compound & symmetry & case & measured & method & remark & m_e* [m0] \\
\hline
Ba2 O6 Sn1 Ti1 & P4/mmm & uniaxial [100] strain of +1.5% & - & GGA-PBEsol & doubtful & 0.67 \\
Al2 Ga2 In1 Sb5 & R3m & - & - & RPBE & doubtful: the gap is so narrow that the bands may be inverted & 0.03 \\
Al1 Ga1 In1 N3 & Imm2 & - & - & GGA-PBE & - & 0.16 \\
Ba1 Hf2 O6 Pb1 & Pmm2 & - & - & GGA-PBEsol & - & 0.92 \\
Se3 Te5 W4 & P3m1 & +1.6% biaxial strain in (0001), no Poisson relaxation & - & rev-vdW-DF2 & - & 0.52 \\
Ga3AsP2O12 & C2 & -1.6% biaxial strain in the (001) plane & - & r2SCAN meta-GGA & - & 0.57 \\
Li1 Nb1 O2 S1 & Cc & - & - & GGA-PBEsol & - & 0.60 \\
Hf2 O8 Sn1 Zr1 & I-42m & - & - & optB88-vdW & - & 0.92 \\
Mg6 Se1 Te7 Zn2 & Imm2 & -2.25% isotropic strain within the (001) plane & - & GGA-PBEsol & - & 0.36 \\
S1 Se1 W1 & P3m1 & - & - & PBE+D3(BJ) & doubtful & 0.44 \\
Ga1 In1 O4 Zn1 & R3m & uniaxial [0001] strain of -3% & unstrained Ga1 In1 O4 Zn1 (amorphous): electron mass = 0.34 m_e & GGA-PBE & - & 0.20 \\
Al3 In5 N8 & C2/m & - & - & SCAN & - & 0.17 \\
HfPt3S8 & C2/m & - & - & PBE+D3(BJ) & - & 0.48 \\
Ge1 Hf2 O8 Sn1 & P2/m & - & - & GGA-PBEsol & - & 0.35 \\
SnSiO4 & C2 & +0.75% uniaxial strain along [010] & - & GGA-PBEsol & - & 0.63 \\
La1 Li1 O9 Sr1 Zr3 & P3m1 & - & - & GGA-PBEsol & - & 1.06 \\